DFT results

With HSE06, we obtain for a La vacancy (V_La) in A-lanthanum oxide (remark: further charges may be stable) a transition level above valence band (-1/-3) of 1.46 eV and a transition level below conduction band (-1/-3) of 3.82 eV.
With HSE06, we obtain for Li on the Ca site (Li_Ca) in monoclinic Ca2PtSnO6 (P21/c) (remark: further charges may be stable) a transition level above valence band (0/-1) of 0.33 eV and a transition level below conduction band (0/-1) of 2.42 eV.
With r2SCAN with HSE06 band edges, we obtain for a Ta-on-Sr antisite defect (Ta_Sr) in monoclinic SrTaF7 (P21/m) (remark: further charges may be stable) a zero phonon line (hole capture at charge +2) of 5.24 eV, a relaxation energy (hole capture at charge +2) of 2.03 eV, a mean phonon energy (hole capture at charge +2) of 52 meV, a classical barrier to nonradiative capture (hole capture at charge +2) of 1.27 eV, an emission peak if radiative (hole capture at charge +2) of 3.21 eV and an emission width at 300 K (hole capture at charge +2) of 0.88 eV.
With r2SCAN+rVV10, we obtain for orthorhombic Sn(SCN)F (011) (Pnma) (S-terminated, with C beneath) a surface energy of 0.2 J/m².
Calculations on triclinic In2CrTiF8 (010) (P-1) (terminated by a half-occupied layer of In, with 2 F beneath, from the bulk band edges) with HSE06 yield an ionization potential of 4.9 eV.
With r2SCAN, we obtain for the P–vacancy complex (P_Si–V_Si) in zinc-blende silicon carbide (remark: P_Si–v_Si can rearrange into a lower defect) a transition level above valence band (0/-1) of 1.53 eV.
With r2SCAN, we obtain for Cu and W on each other's sites in WPt6Cu5 (Cmmm) (charge: 0) an energy to exchange two nearby atoms of -0.07 eV.
Calculations on monoclinic Sb2S3 (antimony trisulfide) (P21/m) with r2SCAN+rVV10 yield a nearest neighbours (Sb–S) of 2.46 Å.
With r2SCAN with HSE06 band edges, we obtain for H in an interstitial position (H_i) in trigonal TmAcWO6 (P312) (growth conditions most conducive to defect formation) a formation energy with Fermi level in mid gap of -0.24 eV.
Calculations on Mg on Sc's site in Sc2Se2S (C2/m) (site 2d at 0 0.5 0.5, in the growth that favours it most) with r2SCAN with HSE06 band edges yield a formation energy with Fermi level in mid gap of 0.31 eV.
With r2SCAN on a learned potential's paths, we obtain for Ca_i migration in triclinic CaZrGeO5 (P-1) (ion charge: 2, path: the easiest) a migration barrier of 0.80 eV.
Calculations on an Al-on-Ga antisite defect (Al_Ga) in orthorhombic GaAl4Sb5 (Imm2) (growth conditions most conducive to defect formation) with r2SCAN+rVV10 with HSE06 band edges yield a formation energy with Fermi level at valence band top (charge 0) of -0.01 eV.
With HSE06, we obtain for the Ge–Ni complex (Ge_Si–Ni_i) in Si (silicon) (remark: Ge_Si–Ni_i(+1) is lower with its parts further apart) a net spin moment (charge +1) of 1 μB.
Calculations on a Sb-on-Te antisite defect (Sb_Te) in tellurantimony (antimony telluride) (Wyckoff position 6c at (0, 0, 0.21)) with DD-RSH-CAM yield a transition level above valence band (0/-1) of 0.00 eV and a transition level below conduction band (0/-1) of 0.30 eV.
With HSE06, we obtain for F on the Se site (F_Se) in δ-gallium selenide (P63mc) (Wyckoff position 2a (0, 0, 0.36)) a transition level above valence band (+1/0) of 0.84 eV, a transition level below conduction band (+1/0) of 1.02 eV, a transition level above valence band (0/-1) of 0.97 eV and a transition level below conduction band (0/-1) of 0.89 eV.
Calculations on the (100) surface of PdPtZn (Pm) (ending in Zn over Pt) with r2SCAN yield a work function of 4.8 eV.